According to PBEsol, Ca₂HfVSb₄ (P2/m, #10) has a lowest ω_opt(Γ) (< 0 if imaginary) of 43.85 cm-1. At the HSE06 level, CaSrBiAsO₆ (R3, #146) shows a crystal density of 6.377 g/cm3, a ⟨dNN⟩ of 2.008 Å, a lattice constant a of 5.797 Å, a cell parameter along the c axis of 13.63 Å and a ⟨dNN⟩ (Ca site, 9-fold coordination) of 2.692 Å. According to PBEsol, SrPtSn₂Si (I4mm, #107) has a lowest ω_opt(Γ) (< 0 if imaginary) of 82.42 cm-1. According to LDA, HfZr2SSe5 (Cm) (remark: doubtful) has an electron effective mass m* of 0.48 m0. At the HSE06 level, cubic perovskite KTaO₃ ([001], [110] shear strain component = +1.2%) shows a lowest ω_opt(Γ) (< 0 if imaginary) of -42.14 cm-1. According to PET-OMat-S (machine-learned potential), Mg3HgTe4 (P-43m) (at 2 GPa) has a V/N of 33 Å^3/atom. According to PET-OMat-S (machine-learned potential), ScAsSe (I4/mmm, #139) (remark: without LO-TO splitting) has an ω_max(Γ) of 214 cm-1. At the vdW-DF-cx level, InAlSe₃ (C2/m, #12) shows an electron effective mass m* of 0.13 m0.